Simulation summary

Measurements on unstrained Nb2O5 (amorphous) find a band gap of 3.4 eV. We ran GGA-PBEsol on N-Nb<sub>2</sub>O<sub>5</sub> in C2/m, #12 (under biaxial strain of -1.2% in the (001) plane) and found that its theoretical band-gap energy is 1.73 eV.